First-principles data

At the r2SCAN+rVV10 level, the (001) surface of Mg(H2SO4)2(HSO4)2 (space group P21/c) (ending in O over HO (out of HO2), H (out of HO2), O, O, half a plane of S, HO, 2 O (out of HO2), O (out of HO2) and Mg, from the bulk band edges) shows an electron affinity of 1.68 eV. According to r2SCAN with HSE06 band edges, a F_Se center in orthorhombic Cu2HgSiSe2S2 (space group Fmm2, #42) (remark: further charges may be stable) has a transition level above valence band (+1/-1) of 1.30 eV and a transition level below conduction band (+1/-1) of 0.02 eV. According to r2SCAN+rVV10 with HSE06 band edges, a F_S center in triclinic Ge4Se3S (space group P-1, #2) has a transition level above valence band (+1/-1) of 0.97 eV and a transition level below conduction band (+1/-1) of 0.48 eV. According to DFT-r2SCAN, orthorhombic YRhO3 (001) (space group Pnma, #62) (outermost layer 2 O, subsurface O) has a surface energy of 1.86 J/m². At the DFT-r2SCAN level, monoclinic Ag2NiCr2S6 (11-1) (space group C2/m, #12) (outermost layer S, subsurface AgCr) shows a moment within spheres of topmost atoms (Cr) of 1.89 μB. At the r2SCAN+rVV10 level, Sc4C2F3 (space group P-3m1) shows a layer thickness between outermost nuclei of 10.24 Å, a layer strain when freed of 0.0 %, a layer spacing in the crystal of 12.46 Å and a shortest contact between layers of 2.92 Å. According to DFT-r2SCAN, monoclinic La6Ti3O5Se9 (100) (space group C2/m, #12) (outermost layer a half layer of Se, subsurface LaSe2) has a work function of 4.56 eV. According to DFT-HSE06, an O_As center in AlAs has a transition level above valence band (+1/0) of 1.42 eV, a transition level below conduction band (+1/0) of 0.67 eV, a transition level above valence band (0/-1) of 1.43 eV and a transition level below conduction band (0/-1) of 0.66 eV. At the r2SCAN+rVV10 level, rhombohedral Rb3Au3Sb2 (01-12) (space group R-3m, #166) (outermost layer a half layer of RbAu, subsurface Rb) shows an outer atoms move out from slab middle (Au) of -0.06 Å and an outer atoms move out from slab middle (Rb) of -0.25 Å. According to DFT-HSE06, a Mg_i center in tetragonal MgBeSe2 (space group I-42d, #122) (remark: further charges may be stable) has a transition level above valence band (+2/+1) of 2.98 eV and a transition level below conduction band (+2/+1) of 0.67 eV. At the DFT-r2SCAN level, tetragonal double perovskite Sr2ZnWO6 (100) (outermost layer O, subsurface O, from the bulk band edges) shows an electron affinity of 3.11 eV. At the DFT-r2SCAN level, tetragonal CeIr2Si (101) (space group I41/amd, #141) (outermost layer Ce, subsurface Ir, Si, Ir and Ce) shows a tensile surface stress averaged over directions of 1.5 N/m. At the DFT-r2SCAN level, the (101) surface of chalcopyrite TlCuS2 (space group I-42d) (ending in half a plane of S over Tl) shows a work function of 4.44 eV. At the r2SCAN+rVV10 level, monoclinic Tl3YS3 (space group P21/m, #11) shows a volume of 28.4 Å³ per atom. According to DFT-r2SCAN, monoclinic V3Te4 (space group C2/m, #12) has a nearest neighbours (V–Te) of 2.74 Å. At the r2SCAN with HSE06 band edges level, a K_Ba center in orthorhombic Ba2Nb2O7 (space group Cmc21, #36) (4a site at x = 0, y = 0.05, z = 0, growth conditions giving the lowest defect formation energy) shows a formation energy with Fermi level at valence band top (charge +1) of 1.21 eV and a formation energy with Fermi level at valence band top (charge -1) of 2.40 eV.